DFT results

* surface decomposition of CH₃CH₂CH₂* to CH₃CH₂CH* + H* on the Al termination of RuAl(100): RPBE//rev-vdW-DF2 (remark: not checked against measurements) surface reaction energy ΔE, each adsorbate in its own cell 0.87 eV
* hydrogenated amorphous silicon-carbon alloy (a-SiC:H) with 42 at.% H (model composition Si₄₀C₄₄H₆₀), one N2 molecule, most stable site in a single supercell, center 2.27 Å from the nearest unperturbed host atom, shortest guest–host distance d(N–H) = 2.29 Å: PBE0-D3(BJ) on r²SCAN+rVV10 geometries (remark: not checked against measurements; the glass is a bond-switching model) E_sol (vs. free gas, < 0 if bound) 0.03 eV
* a Ga vacancy near the interface of Al2O3 on GaN(0001), 6.1 Å into the GaN from interface 1, the Ga face, (0001), of GaN against Al2O3, at a site bonded to 4 N: hybrid DFT (HSE06) (remark: one site in one model; this method missed its lab check) Franck–Condon (vertical) charge transition level, -1 → -2, above the GaN valence band edge 2.43 eV, reorganization energy in the final charge state, q = -1 → -2 0.61 eV, Franck–Condon (vertical) charge transition level, -2 → -1, above the GaN valence band edge 1.25 eV, reorganization energy in the final charge state, q = -2 → -1 0.56 eV, total mass-weighted displacement, -1/-2 1.9 amu^½ Å
* amorphous Al₂O₃ with a surface OH density of 7.2 nm⁻², O atom (in C2H4O; bonded to C, and to 2 Al of the surface) of reacted MeCHO (bonded to the surface, from which H2O came loose), adsorbed at a surface density of 0.90 × 10¹⁴ per cm²: r²SCAN ΔSCF on r²SCAN+rVV10 geometries (remark: one small patch, and a learned potential made the glass; the surface is metastable, as it has a lower form; other products may be lower) O 1s core-level binding energy (CLBE, from the surface's pre-adsorption vacuum level, aligned to one measured peak) 536.96 eV, O 1s binding energy shift relative to the substrate peak 0.93 eV, initial-state component of the O 1s binding energy shift with respect to the substrate line 0.97 eV, O 1s final-state shift vs. the substrate line -0.04 eV
* an isolated pair of neutral Ge and Se atoms, lowest electronic state found, positive if the Se end is positive: scalar-relativistic r²SCAN dipole at 0.6 Å internuclear separation 0.95 D, dipole at 0.7 Å internuclear separation 0.67 D, dipole at 0.8 Å internuclear separation 0.86 D, dipole at 0.9 Å internuclear separation 1.08 D, dipole at 1 Å internuclear separation 1.22 D, dipole at 1.1 Å internuclear separation 1.28 D
* amorphous TiSi₂O₆ network, reaction Ti-O + H2O → Ti-OH + H-O of one molecule with one Ti-O bond, single typical site, bond length 1.79 Å, target Ti coordination: 4 O, leaving O coordination: 1 Si and 1 Ti, angle to the bond at O: 165°: rev-vdW-DF2 on r²SCAN+rVV10 geometries (remark: the same calculation in r2SCAN+rVV10 missed its lab check on reaction energies; a learned potential made the glass; other bonds change too; the search is unsure in glasses with a metal; the attacked bond doesn't fully break; counted from a lower form of the glass) energy of reaction from the separated gas molecule and glass, negative when energetically favored 0.10 eV
* zinc blende GaN co-doped with 25% Ca and 25% Ti on the cation sites, cell and ions relaxed to zero stress, single Ga₂₄Ca₁₂Ti₁₂N₄₈ SQS cell: r²SCAN+rVV10 volume/cation 25.91 Å3
* β-Ga2O3 in C2/m, Pt on Ga's site, on the Ga site with 6 O neighbours at a mean 2.00 Å, net spin 0 μB at charge +1 and 1 μB at charge 0: HISS (remark: such values missed their lab check) E_opt (vertical), electron photoionization to the conduction band from charge 0 3.06 eV